Relaxed structures from a DFT study of CH3C(CH2)N adsorbed on Si-terminated CoSi2(111) precovered with 16.1 Si per nm²

They can include metastable forms and reference structures, such as a clean host or a free molecule. Learned potentials proposed many of the starting structures, and made any amorphous part.

A slab (C3Co36H5NSi90), relaxed in rev-vdW-DF2 with the first 54 atoms held:
135
Lattice="11.3475 0 0 -5.6737 9.8272 0 0 0 30" pbc="T T F"
Si 0 2.184 6
Si 3.783 2.184 6
Si 7.565 2.184 6
Si -1.891 5.46 6
Si 1.891 5.46 6
Si 5.674 5.46 6
Si -3.782 8.735 6
Si 0 8.735 6
Si 3.783 8.735 6
Co 1.891 1.092 6.772
Co 5.674 1.092 6.772
Co 9.456 1.092 6.772
Co 0 4.368 6.772
Co 3.783 4.368 6.772
Co 7.565 4.368 6.772
Co -1.891 7.643 6.772
Co 1.891 7.643 6.772
Co 5.674 7.643 6.772
Si 0 0 7.544
Si 3.783 0 7.544
Si 7.565 0 7.544
Si -1.891 3.276 7.544
Si 1.891 3.276 7.544
Si 5.674 3.276 7.544
Si -3.783 6.552 7.544
Si 0 6.552 7.544
Si 3.783 6.552 7.544
Si 1.891 1.092 9.088
Si 5.674 1.092 9.088
Si 9.456 1.092 9.088
Si 0 4.368 9.088
Si 3.783 4.368 9.088
Si 7.565 4.368 9.088
Si -1.891 7.643 9.088
Si 1.891 7.643 9.088
Si 5.674 7.643 9.088
Co 0 0 9.861
Co 3.783 0 9.861
Co 7.565 0 9.861
Co -1.891 3.276 9.861
Co 1.891 3.276 9.861
Co 5.674 3.276 9.861
Co -3.783 6.552 9.861
Co 0 6.552 9.861
Co 3.783 6.552 9.861
Si 0 2.184 10.633
Si 3.783 2.184 10.633
Si 7.565 2.184 10.633
Si -1.891 5.46 10.633
Si 1.891 5.46 10.633
Si 5.674 5.46 10.633
Si -3.782 8.735 10.633
Si 0 8.735 10.633
Si 3.783 8.735 10.633
Si -1.866 3.258 12.181
Si 1.921 3.254 12.184
Si 5.696 3.258 12.182
Si 0.026 6.541 12.181
Si 3.817 6.54 12.181
Si -3.766 6.552 12.184
Si -5.643 9.801 12.186
Si -1.865 9.811 12.185
Si 1.918 9.81 12.181
Co 0.028 2.155 12.941
Co 7.589 2.168 12.946
Co 1.925 5.45 12.925
Co -1.881 5.458 12.931
Co 3.801 2.165 12.959
Co 5.695 5.448 12.951
Co -3.754 8.733 12.982
Co 0.022 8.72 12.952
Co 3.807 8.718 12.95
Si 0.012 4.355 13.648
Si 5.695 1.082 13.709
Si 9.472 1.073 13.709
Si 3.81 4.355 13.707
Si 7.576 4.354 13.702
Si -1.876 7.639 13.734
Si 1.916 7.638 13.71
Si 5.696 7.634 13.726
Si 1.912 1.081 13.753
Si -0.003 2.14 15.225
Si 7.576 2.167 15.245
Si -1.926 5.451 15.211
Si 1.935 5.463 15.194
Si 0.019 8.753 15.24
Si 3.819 2.16 15.251
Si 5.689 5.457 15.251
Si -3.754 8.745 15.292
Si 3.804 8.718 15.253
Co -0.016 4.361 15.957
Co 5.69 1.08 16.067
Co 9.468 1.07 16.061
Co 3.789 4.36 16.072
Co 7.566 4.358 16.053
Co -1.86 7.632 16.115
Co 1.904 7.623 16.081
Co 5.696 7.64 16.071
Co 1.91 1.118 16.162
Si 0.016 6.522 16.524
Si 1.872 3.309 16.556
Si 9.454 3.259 16.736
Si 5.686 3.263 16.783
Si -3.763 6.538 16.802
Si 3.809 6.545 16.801
Si -5.662 9.821 16.818
Si -1.867 9.822 16.832
Si 1.905 9.813 16.786
Si 0.009 4.3 18.222
Si 5.723 1.066 18.389
Si 9.489 1.051 18.385
Si 7.602 4.332 18.374
Si 3.854 4.362 18.389
Si 1.973 7.611 18.407
Si 5.742 7.626 18.397
Si 1.931 1.077 18.519
Si -1.799 7.574 18.467
Si 1.908 3.346 19.34
Si 0.148 6.398 19.329
Si -1.836 3.238 19.382
Si 5.735 3.241 19.433
Si -3.735 6.5 19.435
Si 3.879 6.534 19.439
Si -1.813 9.783 19.445
Si 1.937 9.798 19.438
Si 5.691 9.785 19.462
N 1.835 3.887 20.972
C 0.281 5.884 21.172
H -0.7 5.423 21.406
C 1.354 4.881 21.619
H 0.35 6.789 21.799
C 1.819 5.112 23.036
H 2.333 6.086 23.095
H 2.505 4.318 23.351
H 0.959 5.166 23.723

A slab (C3Co36H5NSi90), relaxed in rev-vdW-DF2 with the first 54 atoms held:
135
Lattice="11.3475 0 0 -5.6737 9.8272 0 0 0 30" pbc="T T F"
Si 0 2.184 6
Si 3.783 2.184 6
Si 7.565 2.184 6
Si -1.891 5.46 6
Si 1.891 5.46 6
Si 5.674 5.46 6
Si -3.782 8.735 6
Si 0 8.735 6
Si 3.783 8.735 6
Co 1.891 1.092 6.772
Co 5.674 1.092 6.772
Co 9.456 1.092 6.772
Co 0 4.368 6.772
Co 3.783 4.368 6.772
Co 7.565 4.368 6.772
Co -1.891 7.643 6.772
Co 1.891 7.643 6.772
Co 5.674 7.643 6.772
Si 0 0 7.544
Si 3.783 0 7.544
Si 7.565 0 7.544
Si -1.891 3.276 7.544
Si 1.891 3.276 7.544
Si 5.674 3.276 7.544
Si -3.783 6.552 7.544
Si 0 6.552 7.544
Si 3.783 6.552 7.544
Si 1.891 1.092 9.088
Si 5.674 1.092 9.088
Si 9.456 1.092 9.088
Si 0 4.368 9.088
Si 3.783 4.368 9.088
Si 7.565 4.368 9.088
Si -1.891 7.643 9.088
Si 1.891 7.643 9.088
Si 5.674 7.643 9.088
Co 0 0 9.861
Co 3.783 0 9.861
Co 7.565 0 9.861
Co -1.891 3.276 9.861
Co 1.891 3.276 9.861
Co 5.674 3.276 9.861
Co -3.783 6.552 9.861
Co 0 6.552 9.861
Co 3.783 6.552 9.861
Si 0 2.184 10.633
Si 3.783 2.184 10.633
Si 7.565 2.184 10.633
Si -1.891 5.46 10.633
Si 1.891 5.46 10.633
Si 5.674 5.46 10.633
Si -3.782 8.735 10.633
Si 0 8.735 10.633
Si 3.783 8.735 10.633
Si 0.016 0 12.184
Si -1.861 3.249 12.186
Si 1.917 3.259 12.185
Si 5.7 3.258 12.181
Si -3.757 6.534 12.181
Si 0.029 6.529 12.184
Si 3.804 6.534 12.182
Si -1.866 9.816 12.181
Si 1.925 9.816 12.181
Co -1.864 5.43 12.94
Co 5.697 5.443 12.946
Co -3.772 8.733 12.931
Co 0.033 8.725 12.926
Co 0.028 2.181 12.981
Co 3.804 2.168 12.952
Co 7.589 2.166 12.951
Co 1.91 5.441 12.959
Co 3.803 8.724 12.951
Si -1.879 7.631 13.648
Si 1.906 1.087 13.734
Si 5.698 1.086 13.71
Si 9.478 1.082 13.726
Si 7.58 4.348 13.709
Si 3.804 4.357 13.709
Si 1.918 7.63 13.707
Si 5.684 7.629 13.702
Si 0.021 4.356 13.753
Si 3.801 2.201 15.24
Si -1.895 5.415 15.225
Si 5.684 5.442 15.245
Si -3.818 8.726 15.211
Si 0.043 8.738 15.194
Si 0.028 2.192 15.292
Si 7.585 2.166 15.253
Si 1.927 5.435 15.251
Si 3.796 8.732 15.251
Co -1.909 7.636 15.956
Co 1.921 1.08 16.115
Co 5.686 1.07 16.081
Co 9.478 1.088 16.072
Co 7.576 4.345 16.061
Co 3.798 4.356 16.067
Co 1.897 7.635 16.073
Co 5.674 7.633 16.053
Co 0.018 4.393 16.161
Si -1.876 9.797 16.524
Si -0.02 6.584 16.556
Si 7.562 6.534 16.735
Si -1.881 3.269 16.818
Si 1.914 3.27 16.832
Si 5.687 3.261 16.786
Si 3.795 6.538 16.784
Si -5.655 9.813 16.802
Si 1.917 9.82 16.802
Si -1.883 7.575 18.221
Si 5.755 1.058 18.407
Si 9.524 1.074 18.398
Si 3.831 4.341 18.389
Si 7.597 4.326 18.385
Si 1.963 7.637 18.391
Si 5.711 7.607 18.375
Si 1.984 1.021 18.466
Si 0.039 4.352 18.518
Si 0.016 6.62 19.339
Si -1.744 9.671 19.329
Si 1.968 3.23 19.445
Si 5.719 3.245 19.438
Si -3.728 6.513 19.382
Si 3.844 6.516 19.434
Si -5.626 9.775 19.435
Si 1.987 9.81 19.441
Si 9.473 3.233 19.462
N -0.072 7.151 20.974
C -1.613 9.161 21.173
H -2.602 8.72 21.415
C -0.559 8.138 21.625
H 4.148 0.238 21.797
C -0.126 8.342 23.056
H 0.401 9.307 23.143
H 0.54 7.533 23.376
H -1.001 8.398 23.723

A slab (C3Co36H5NSi90), relaxed in rev-vdW-DF2 with the first 54 atoms held:
135
Lattice="11.3475 0 0 -5.6737 9.8272 0 0 0 30" pbc="T T F"
Si 0 2.184 6
Si 3.783 2.184 6
Si 7.565 2.184 6
Si -1.891 5.46 6
Si 1.891 5.46 6
Si 5.674 5.46 6
Si -3.782 8.735 6
Si 0 8.735 6
Si 3.783 8.735 6
Co 1.891 1.092 6.772
Co 5.674 1.092 6.772
Co 9.456 1.092 6.772
Co 0 4.368 6.772
Co 3.783 4.368 6.772
Co 7.565 4.368 6.772
Co -1.891 7.643 6.772
Co 1.891 7.643 6.772
Co 5.674 7.643 6.772
Si 0 0 7.544
Si 3.783 0 7.544
Si 7.565 0 7.544
Si -1.891 3.276 7.544
Si 1.891 3.276 7.544
Si 5.674 3.276 7.544
Si -3.783 6.552 7.544
Si 0 6.552 7.544
Si 3.783 6.552 7.544
Si 1.891 1.092 9.088
Si 5.674 1.092 9.088
Si 9.456 1.092 9.088
Si 0 4.368 9.088
Si 3.783 4.368 9.088
Si 7.565 4.368 9.088
Si -1.891 7.643 9.088
Si 1.891 7.643 9.088
Si 5.674 7.643 9.088
Co 0 0 9.861
Co 3.783 0 9.861
Co 7.565 0 9.861
Co -1.891 3.276 9.861
Co 1.891 3.276 9.861
Co 5.674 3.276 9.861
Co -3.783 6.552 9.861
Co 0 6.552 9.861
Co 3.783 6.552 9.861
Si 0 2.184 10.633
Si 3.783 2.184 10.633
Si 7.565 2.184 10.633
Si -1.891 5.46 10.633
Si 1.891 5.46 10.633
Si 5.674 5.46 10.633
Si -3.782 8.735 10.633
Si 0 8.735 10.633
Si 3.783 8.735 10.633
Si -1.872 3.259 12.181
Si 1.923 3.26 12.184
Si 5.701 3.261 12.185
Si -3.768 6.539 12.185
Si 0.025 6.539 12.181
Si 3.826 6.538 12.186
Si -5.647 9.803 12.181
Si -1.867 9.814 12.182
Si 1.917 9.815 12.181
Co 0.024 2.159 12.926
Co -1.884 5.449 12.94
Co 1.932 5.453 12.93
Co 0.021 8.722 12.947
Co 3.81 8.723 12.949
Co 3.806 2.173 12.953
Co 7.587 2.175 12.957
Co 5.701 5.437 12.98
Co -3.763 8.723 12.954
Si 0.02 4.363 13.647
Si 1.914 1.074 13.71
Si 5.692 1.078 13.709
Si 9.47 1.074 13.709
Si 3.807 4.357 13.733
Si -1.877 7.639 13.709
Si 1.912 7.642 13.702
Si 5.693 7.629 13.726
Si 7.58 4.355 13.751
Si 0.012 2.144 15.195
Si 3.82 2.16 15.242
Si 7.558 2.161 15.249
Si -1.895 5.485 15.224
Si 1.935 5.495 15.211
Si 0.011 8.734 15.246
Si 5.697 5.431 15.291
Si -3.778 8.725 15.255
Si 3.803 8.726 15.25
Co 0.032 4.388 15.954
Co 1.897 1.093 16.081
Co 5.686 1.084 16.067
Co 9.477 1.091 16.077
Co 3.786 4.348 16.118
Co -1.887 7.645 16.061
Co 1.912 7.648 16.054
Co 5.688 7.627 16.072
Co 7.605 4.339 16.153
Si 1.882 3.278 16.523
Si -1.828 3.278 16.554
Si 0.013 6.562 16.736
Si 5.683 3.258 16.831
Si -3.768 6.542 16.816
Si 3.786 6.543 16.803
Si -1.884 9.823 16.787
Si 1.9 9.821 16.784
Si 5.681 9.807 16.802
Si -0.033 4.385 18.218
Si 1.848 1.03 18.407
Si 9.442 1.015 18.397
Si 5.654 1.055 18.39
Si -1.916 7.628 18.385
Si 1.867 7.618 18.376
Si 5.651 7.582 18.398
Si 3.708 4.318 18.468
Si 7.567 4.327 18.512
Si -1.809 3.205 19.335
Si 1.713 3.22 19.328
Si 5.628 3.224 19.442
Si -0.034 6.51 19.383
Si 3.74 6.526 19.44
Si 5.642 9.738 19.442
Si -1.912 9.793 19.436
Si 1.855 9.778 19.437
Si 7.549 6.544 19.457
N -1.304 3.038 20.972
C 1.21 3.353 21.173
H 1.341 4.425 21.429
C -0.208 2.97 21.627
H 1.943 2.807 21.789
C -0.254 2.513 23.064
H 0.299 1.563 23.16
H -1.29 2.365 23.388
H 0.249 3.24 23.721

A slab (C3Co36H5NSi90), relaxed in rev-vdW-DF2 with the first 54 atoms held:
135
Lattice="11.3475 0 0 -5.6737 9.8272 0 0 0 30" pbc="T T F"
Si 0 2.184 6
Si 3.783 2.184 6
Si 7.565 2.184 6
Si -1.891 5.46 6
Si 1.891 5.46 6
Si 5.674 5.46 6
Si -3.782 8.735 6
Si 0 8.735 6
Si 3.783 8.735 6
Co 1.891 1.092 6.772
Co 5.674 1.092 6.772
Co 9.456 1.092 6.772
Co 0 4.368 6.772
Co 3.783 4.368 6.772
Co 7.565 4.368 6.772
Co -1.891 7.643 6.772
Co 1.891 7.643 6.772
Co 5.674 7.643 6.772
Si 0 0 7.544
Si 3.783 0 7.544
Si 7.565 0 7.544
Si -1.891 3.276 7.544
Si 1.891 3.276 7.544
Si 5.674 3.276 7.544
Si -3.783 6.552 7.544
Si 0 6.552 7.544
Si 3.783 6.552 7.544
Si 1.891 1.092 9.088
Si 5.674 1.092 9.088
Si 9.456 1.092 9.088
Si 0 4.368 9.088
Si 3.783 4.368 9.088
Si 7.565 4.368 9.088
Si -1.891 7.643 9.088
Si 1.891 7.643 9.088
Si 5.674 7.643 9.088
Co 0 0 9.861
Co 3.783 0 9.861
Co 7.565 0 9.861
Co -1.891 3.276 9.861
Co 1.891 3.276 9.861
Co 5.674 3.276 9.861
Co -3.783 6.552 9.861
Co 0 6.552 9.861
Co 3.783 6.552 9.861
Si 0 2.184 10.633
Si 3.783 2.184 10.633
Si 7.565 2.184 10.633
Si -1.891 5.46 10.633
Si 1.891 5.46 10.633
Si 5.674 5.46 10.633
Si -3.782 8.735 10.633
Si 0 8.735 10.633
Si 3.783 8.735 10.633
Si -1.849 3.263 12.186
Si 1.906 3.261 12.184
Si 5.7 3.263 12.181
Si -3.756 6.538 12.181
Si 0.028 6.527 12.181
Si 3.808 6.539 12.182
Si -5.645 9.813 12.185
Si -1.872 9.811 12.181
Si 1.923 9.812 12.184
Co 3.792 2.174 12.94
Co 7.605 2.175 12.933
Co 5.696 5.447 12.947
Co 0.022 8.712 12.927
Co 0.025 2.161 12.979
Co -1.863 5.449 12.95
Co 1.912 5.445 12.951
Co -3.759 8.725 12.956
Co 3.808 8.726 12.951
Si 1.907 1.08 13.745
Si 5.694 1.088 13.653
Si 9.48 1.081 13.738
Si 0.019 4.353 13.726
Si 3.799 4.363 13.709
Si 7.587 4.365 13.703
Si -1.877 7.626 13.713
Si 1.915 7.625 13.701
Si 5.693 7.63 13.709
Si 3.782 2.209 15.224
Si 7.609 2.217 15.216
Si 5.688 5.458 15.246
Si -3.788 8.712 15.247
Si 0.013 8.695 15.196
Si 3.823 8.713 15.24
Si 0.02 2.156 15.289
Si 1.9 5.445 15.251
Si -1.868 5.452 15.253
Co 5.706 1.108 15.966
Co 1.931 1.064 16.137
Co 9.46 1.07 16.127
Co 0.016 4.351 16.072
Co 3.791 4.368 16.063
Co 7.59 4.372 16.052
Co -1.87 7.644 16.089
Co 1.9 7.64 16.06
Co 5.688 7.636 16.068
Si 1.883 9.823 16.53
Si 3.843 0.002 16.554
Si 5.692 3.288 16.738
Si -1.885 3.268 16.805
Si 1.907 3.264 16.816
Si -3.773 6.546 16.787
Si 0.014 6.532 16.797
Si 3.791 6.548 16.783
Si -5.661 9.81 16.83
Si 5.647 1.119 18.228
Si -0.007 4.315 18.398
Si 3.769 4.359 18.388
Si 7.555 4.353 18.374
Si -1.893 7.579 18.418
Si 1.858 7.604 18.373
Si 5.66 7.616 18.39
Si 1.897 1.057 18.488
Si 9.39 1.056 18.481
Si -1.811 9.778 19.347
Si 1.719 9.789 19.334
Si 5.661 3.25 19.385
Si 9.427 3.267 19.445
Si -0.007 6.477 19.435
Si 3.761 6.534 19.428
Si 7.535 6.512 19.439
Si 5.638 9.786 19.444
Si 1.888 3.268 19.453
N 4.365 0.206 20.973
C 1.173 9.643 21.182
H 1.177 8.549 21.357
C 5.47 0.324 21.608
H 7.625 0.244 21.833
H 6.105 1.883 22.929
C 5.464 0.986 22.963
H 4.446 1.273 23.247
H 5.894 0.317 23.726
